beta-silicon nitride, silicon antisite on the nitrogen site, charge +2, spin 1/2, on the N site with 3 Si at a mean 1.73 Å, about C1 symmetry, nucleus: N with 3 Si at 1.71 to 1.74 Å, 2.97 Å from the atom with the most spin by HSE06 -> isotropic ¹⁴N hyperfine coupling a 12.2 MHz, axial ¹⁴N hyperfine coupling b (A∥ = a + 2b) 3.75 MHz, quadrupole coupling eQVzz/h of ¹⁴N -1.79 MHz, field-gradient asymmetry η 0.17, net spin on the atom (in its Voronoi cell) 0.070 electrons, net s spin on the atom (in its PAW sphere) 0.005 electrons